Calculations on S on O's site next to a vacancy of Ga in beta-Ga2O3 in C2/m (on the Ga site with 4 O neighbours at a mean 1.84 Å and the O site with 3 Ga neighbours at a mean 1.87 Å, net spin 0 μB at charge +3 and 1 μB at charge +2) with r2SCAN (remark: it has rearranged away from the named sites; the same atoms are lower as another defect; one charge is never the lowest (negative U); one vibration describes it poorly; the host also self-traps holes; from an extrapolated curve; such barriers missed their lab check, and real ones can be far lower) yield a ΔE_b for h⁺ capture (Marcus), initial charge state +2 of 0.09 eV.
Calculations on the (C_O–Sn_Hf) defect complex in monoclinic hafnium oxide (4-fold Hf-coordinated O site, mean distance 2.20 Å, total magnetic moment 2 μB for q = 0 and 1 μB for q = -1, metastable configuration for q = 0) with HSE06 (remark: one charge is never the lowest (negative U); such barriers missed their lab check, and real ones can be far lower) yield a Marcus barrier for conduction-band electron capture by the 0 charge state of 1.12 eV.
With DD-r2SCAN, we obtain for the point defect Taᵢ in wurtzite gallium nitride (total magnetization (μB): 0 for q = +3, 1 for q = +2) (remark: the same atoms are lower as another defect; other motions may carry the capture; such barriers missed their lab check, and real ones can be far lower) a ΔE_b for h⁺ capture (Marcus), initial charge state +2 of 1.14 eV.
Calculations on the point defect V_Zn in zinc blende ZnS in No. 216 (total magnetization (μB): 1 for q = +1, 0 for q = 0) with HISS (remark: the carrier changes its orbital on the way; such barriers missed their lab check, and real ones can be far lower) yield a ΔE_b for h⁺ capture (Marcus), initial charge state 0 of 0.01 eV.
Calculations on the (Al_Si–Si_C) defect complex in 4H-silicon carbide (on the quasi-cubic site of C and the quasi-cubic site of Si, net spin 0 μB at charge +1 and 1 μB at charge 0) with r2SCAN (remark: such barriers missed their lab check, and real ones can be far lower) yield a Marcus barrier for conduction-band electron capture by the +1 charge state of 2.09 eV, a classical hole-capture energy barrier from the crossing of the configuration-coordinate curves, initial charge 0 of 0.00 eV and a ΔE_b for h⁺ capture (Marcus), initial charge state 0 of 0.00 eV.
Calculations on Ca on Al's site next to a vacancy of N in wurtzite AlN in P63mc (net spin 1 μB at charge +1 and 0 μB at charge 0) with HSE06 (remark: such barriers missed their lab check, and real ones can be far lower) yield a Marcus barrier for conduction-band electron capture by the +1 charge state of 1.38 eV, a classical hole-capture energy barrier from the crossing of the configuration-coordinate curves, initial charge 0 of 0.10 eV and a ΔE_b for h⁺ capture (Marcus), initial charge state 0 of 0.05 eV.
Calculations on the point defect Ni_Ge in tetragonal germanium dioxide (total magnetization (μB): 0 for q = 0, 1 for q = -1) with HISS (remark: such barriers missed their lab check, and real ones can be far lower) yield a Marcus barrier for conduction-band electron capture by the 0 charge state of 1.54 eV, a classical hole-capture energy barrier from the crossing of the configuration-coordinate curves, initial charge -1 of 0.03 eV and a ΔE_b for h⁺ capture (Marcus), initial charge state -1 of 0.02 eV.
Calculations on the point defect Ca_Sn in rutile tin dioxide in No. 136 (total magnetization (μB): 2 for q = 0, 1 for q = -1) with DD-r2SCAN (remark: the carrier changes its orbital on the way; such barriers missed their lab check, and real ones can be far lower) yield a Marcus barrier for conduction-band electron capture by the 0 charge state of 0.25 eV and a ΔE_b for h⁺ capture (Marcus), initial charge state -1 of 0.01 eV.
Calculations on the (O_N–V_N) defect complex in β-silicon nitride (3-fold Si-coordinated N site (mean distance 1.73 Å) and 3-fold Si-coordinated N site (mean distance 1.74 Å), total magnetic moment 1 μB for q = +1 and 0 μB for q = 0) with HISS (remark: one charge is never the lowest (negative U); such barriers missed their lab check, and real ones can be far lower) yield a Marcus barrier for conduction-band electron capture by the +1 charge state of 2.36 eV, a classical hole-capture energy barrier from the crossing of the configuration-coordinate curves, initial charge 0 of 0.33 eV and a ΔE_b for h⁺ capture (Marcus), initial charge state 0 of 0.23 eV.
With HISS, we obtain for Pd on Ga's site in zinc-blende GaP in F-43m (net spin 3 μB at charge 0 and 2 μB at charge -1) (remark: the spin is unsure; such barriers missed their lab check, and real ones can be far lower) a Marcus barrier for conduction-band electron capture by the 0 charge state of 2.45 eV and a ΔE_b for h⁺ capture (Marcus), initial charge state -1 of 0.61 eV.
With HSE06, we obtain for the point defect Cd_Si in silicon-I (total magnetization (μB): 2 for q = 0, 1 for q = -1) (remark: the spin is unsure; the carrier changes its orbital on the way; such barriers missed their lab check, and real ones can be far lower) a Marcus barrier for conduction-band electron capture by the 0 charge state of 0.59 eV and a ΔE_b for h⁺ capture (Marcus), initial charge state -1 of 0.26 eV.
With HSE06, we obtain for the (Hᵢ–Oᵢ) defect complex in bixbyite indium oxide in No. 206 (total magnetization (μB): 1 for q = 0, 0 for q = -1) (remark: one charge is never the lowest (negative U); the host also self-traps holes; such barriers missed their lab check, and real ones can be far lower) a ΔE_b for h⁺ capture (Marcus), initial charge state -1 of 0.03 eV.
Calculations on the (Si_C–V_C) defect complex in diamond (carbon) (total magnetization (μB): 2 for q = 0, 1 for q = -1) with HISS (remark: other motions may carry the capture; such barriers missed their lab check, and real ones can be far lower) yield a ΔE_b for h⁺ capture (Marcus), initial charge state -1 of 1.73 eV.
With DD-r2SCAN, we obtain for the (Sc_Hf–V_O) defect complex in HZO (HfZrO₄) in No. 7 (O position, neighbour shell 2 Hf + 1 Zr averaging 2.11 Å, spin moment 0 μB at q = +1, 1 μB at q = 0) (remark: the host also self-traps holes; such barriers missed their lab check, and real ones can be far lower) a ΔE_b for h⁺ capture (Marcus), initial charge state 0 of 2.34 eV.
Calculations on the point defect C_O in α-alumina (net spin moment: 0 μB for charge +6, 1 μB for charge +5, metastable defect configuration for charge +5) with HSE06 (remark: it has rearranged away from the named sites; one charge is never the lowest (negative U); the same atoms are lower as another defect; an unsure charge correction; such barriers missed their lab check, and real ones can be far lower) yield a Marcus barrier for conduction-band electron capture by the +6 charge state of 1.85 eV, a classical hole-capture energy barrier from the crossing of the configuration-coordinate curves, initial charge +5 of 0.11 eV and a ΔE_b for h⁺ capture (Marcus), initial charge state +5 of 0.08 eV.
Calculations on the point defect Ni_Zn in wurtzite zinc oxide in No. 186 (total magnetization (μB): 3 for q = +1, 2 for q = 0) with DD-r2SCAN (remark: such barriers missed their lab check, and real ones can be far lower) yield a Marcus barrier for conduction-band electron capture by the +1 charge state of 0.29 eV and a ΔE_b for h⁺ capture (Marcus), initial charge state 0 of 0.02 eV.
With HSE06, we obtain for the point defect As_Te in zinc blende cadmium telluride in No. 216 (total magnetization (μB): 1 for q = 0, 0 for q = -1) (remark: one charge is never the lowest (negative U); from an extrapolated curve; such barriers missed their lab check, and real ones can be far lower) a Marcus barrier for conduction-band electron capture by the 0 charge state of 2.38 eV, a classical hole-capture energy barrier from the crossing of the configuration-coordinate curves, initial charge -1 of 0.00 eV and a ΔE_b for h⁺ capture (Marcus), initial charge state -1 of 0.00 eV.
With DD-r2SCAN, we obtain for the point defect Co_La in hexagonal lanthanum oxide (net spin moment: 3 μB for charge -1, 2 μB for charge -2, metastable defect configuration for charge -2) (remark: it has rearranged away from the named sites; the carrier changes its orbital on the way; a real capture probably passes through an excited state; one vibration describes it poorly; the host also self-traps holes; from an extrapolated curve; such barriers missed their lab check, and real ones can be far lower) a ΔE_b for h⁺ capture (Marcus), initial charge state -2 of 1.61 eV.
With HISS, we obtain for the (S_O–Zr_Si) defect complex in alpha-quartz silica (net spin moment: 0 μB for charge +2, 1 μB for charge +1, metastable defect configuration for charge +2) (remark: it has rearranged away from the named sites; a lower electronic state was found; one vibration describes it poorly; such barriers missed their lab check, and real ones can be far lower) a Marcus barrier for conduction-band electron capture by the +2 charge state of 1.48 eV, a classical hole-capture energy barrier from the crossing of the configuration-coordinate curves, initial charge +1 of 0.33 eV and a ΔE_b for h⁺ capture (Marcus), initial charge state +1 of 0.24 eV.
With r2SCAN, we obtain for the point defect Sb_Zr in monoclinic zirconia in No. 14 (total magnetization (μB): 0 for q = +1, 1 for q = 0) (remark: one charge is never the lowest (negative U); such barriers missed their lab check, and real ones can be far lower) a Marcus barrier for conduction-band electron capture by the +1 charge state of 0.00 eV.
With DD-r2SCAN, we obtain for the point defect Fe_Ti in anatase (titanium dioxide) (total magnetization (μB): 3 for q = +1, 4 for q = 0) (remark: the same atoms are lower as another defect; such barriers missed their lab check, and real ones can be far lower) a Marcus barrier for conduction-band electron capture by the +1 charge state of 0.92 eV.
Calculations on a vacancy of As in zinc-blende AlAs in F-43m (net spin 1 μB at charge +2 and 0 μB at charge +1) with DD-r2SCAN (remark: one charge is never the lowest (negative U); other motions may carry the capture; such barriers missed their lab check, and real ones can be far lower) yield a Marcus barrier for conduction-band electron capture by the +2 charge state of 0.68 eV.
With HSE06, we obtain for the (P_Ge–V_Ge) defect complex in zinc blende GeSi in No. 216 (chemically ordered alloy, total spin moment of 1 μ_B in the 0 charge state and 0 μ_B in the -1 charge state) (remark: the same atoms are lower as another defect; it has rearranged away from the named sites; other motions may carry the capture; the carrier changes its orbital on the way; one vibration describes it poorly; such barriers missed their lab check, and real ones can be far lower) a Marcus barrier for conduction-band electron capture by the 0 charge state of 0.10 eV.
Calculations on the (Hf_In–V_Ga) defect complex in IGZO (InGaZnO₄) in No. 10 (with an ordered cation distribution, In sublattice site surrounded by 6 O at 2.19 Å on average, net spin moment 1 μB when the charge is +1 and 2 μB when it is 0, in a metastable geometry when it is +1) with DD-r2SCAN (remark: may be a broken-symmetry spin state; one charge is never the lowest (negative U); the carrier changes its orbital on the way; such barriers missed their lab check, and real ones can be far lower) yield a ΔE_b for h⁺ capture (Marcus), initial charge state 0 of 0.00 eV.
With r2SCAN, we obtain for the point defect N_S in 2H-tungsten disulfide in No. 194 (total magnetization (μB): 1 for q = 0, 0 for q = -1) (remark: depends on the cell's size; such barriers missed their lab check, and real ones can be far lower) a ΔE_b for h⁺ capture (Marcus), initial charge state -1 of 0.18 eV.